According to transition-state theory on HSE06-D3(BJ)//r2SCAN+rVV10, the reaction O-[C3H9Si]* + HfCp(OMe)3 → O-Hf(C5H5)(OMe)2* + [C3H9Si]OMe (HfCp(OMe)3 = (cyclopentadienyl)trimethoxohafnium) at a full inhibitor layer of (dimethylamino)trimethylsilane (bound by SiMe3(NMe2) + H* → SiC3H9* + C2H7N; 2.8 per nm²), less one molecule per cell, on a-SiO2 with an OH site density of 4.1 sites/nm² (1.45 nm² cell, gas at 10 Pa) (remark: not checked against measurements; an unconfirmed saddle; one patch of a glass that a learned potential made; the slab has a lower form; with estimated vibrations) has a log10 of the rate constant of the reaction from the adsorbed state in s⁻¹ (250 °C) of -9.3.